Simulation summary

## Mg14BiSb (space group P-6m2, hexagonal)
r2SCAN results
plasma frequency: 4.78 eV
rms band velocity at the Fermi level: 7.41 ×10⁵ m/s
figure of merit ρ0λ: 16.9 ×10⁻¹⁶ Ω m²
ħω_p,min: 4.15 eV
Drude plasma energy (maximum over directions): 5.83 eV
ρλ product along the best axis: 12.2 ×10⁻¹⁶ Ω m²

## Ba4LaRu3O12 (space group Cm, monoclinic)
r2SCAN results
magnetization M: 0.00 μB/atom

## VRhGa (space group P-62m)
r2SCAN results
maximum spin moment within an atomic sphere: 0.99 Bohr magnetons

## LaAg2IrO6 (space group P21/c, monoclinic)
r2SCAN results
maximum spin moment within an atomic sphere: 0.65 Bohr magnetons
energy of the most stable non-altermagnetic spin configuration with respect to the most stable altermagnetic one: -7.1 meV per magnetic atom

## Ti5Ga2Al (space group I4/mmm)
r2SCAN results
maximum ρλ over the transport axes: 25.5 ×10⁻¹⁶ Ω m²

## AgScSe2 (space group R3m, rhombohedral)
HSE06 results
calculated smallest direct band-gap energy Eg,dir: 2.45 eV
calculated band-gap energy (incl. SOC): 1.58 eV
calculated lowest direct bandgap including spin-orbit interaction: 2.30 eV

## MnFe (space group Pmmn, orthorhombic)
r2SCAN results
colour parameter L*: 79
CIELAB a*: 2
color parameter b*: 0.00
colour coordinate C* (CIELAB): 2

## BaPd2PtGa4 (space group R-3m, rhombohedral)
r2SCAN results
partial DOS of Ba 5d states at EF per eV and Ba atom: 0.36
partial DOS of Pd 4d states at EF per eV and Pd atom: 0.21
partial DOS of Pt 5d states at EF per eV and Pt atom: 0.23
partial DOS of Ga 4s states at EF per eV and Ga atom: 0.063
partial DOS of Ga 4p states at EF per eV and Ga atom: 0.27

## SrCu3S3 (space group P63/m)
r2SCAN results
imaginary dielectric function ε2 (interband only) at 0.5 eV: 14
imaginary dielectric function ε2 (interband only) at 0.75 eV: 12
imaginary dielectric function ε2 (interband only) at 1 eV: 8.1
imaginary dielectric function ε2 (interband only) at 1.25 eV: 1.9
imaginary dielectric function ε2 (interband only) at 1.5 eV: 0.35
imaginary dielectric function ε2 (interband only) at 2 eV: 0.72

## YbRh6As4 (space group P-6m2, hexagonal)
r2SCAN results
elastic modulus c11: 291 GPa
elastic modulus c12: 138 GPa
elastic modulus c13: 150 GPa
elastic modulus c33: 256 GPa
elastic modulus c44: 53.0 GPa

## KPb2F5 (space group Cmcm, orthorhombic)
r2SCAN results
enthalpy of formation: -2.58 eV/atom

## LaPt2P2 (space group I4/mmm, tetragonal)
r2SCAN results
zz component of the La electric-field-gradient tensor in its principal axis system: -3.16 ×10²¹ V/m²
ηQ(La): 0.00
La quadrupolar coupling constant CQ (absolute value): 15.8 MHz
maximum lanthanum nuclear quadrupole resonance (NQR) frequency: 3.38 MHz

## BiInF4 (space group I41/amd, tetragonal)
HSE06 results
calculated band-gap energy: 2.98 eV

## Cs3Na3MnCl8 (space group R-3m, rhombohedral)
HSE06 results
calculated band-gap energy: 4.92 eV

## ZrPd2Zn3 (space group P4mm, tetragonal)
r2SCAN results
nearest-neighbour Pd–Zn distance: 2.63 Å
nearest-neighbour Zr–Pd distance: 2.88 Å

## Mg3Rh2Cu (space group Cmmm)
r2SCAN results
imaginary dielectric function ε2 (interband only) at 0.5 eV: 40
imaginary dielectric function ε2 (interband only) at 0.75 eV: 47
imaginary dielectric function ε2 (interband only) at 1 eV: 40
imaginary dielectric function ε2 (interband only) at 1.25 eV: 32
imaginary dielectric function ε2 (interband only) at 1.5 eV: 24
imaginary dielectric function ε2 (interband only) at 2 eV: 16